Calculated properties

- alpha-quartz-type AlPO4, beryllium dopant on an aluminum site (Be_Al), under the most favorable growth conditions for the defect: r2SCAN with HSE06 band edges (remark: further charges may be stable) defect formation energy at mid-gap -0.01 eV
- CsCrP2O7 (space group P21/c), (100) surface, ending in O over O, from the bulk band edges: HSE06 VBM depth below vacuum 8.0 eV
- beta-TeO3, oxygen vacancy (V_O), reservoirs: phases into which the host would decompose: r2SCAN with HSE06 band edges defect formation energy at mid-gap 1.02 eV
- (110)-oriented MgRuO4 surface (space group P2/c), 2 O (out of 3 O) termination above O (out of 3 O) and O: r2SCAN magnetic moment within the atomic spheres of the uppermost Ru atoms 0.32 μ_B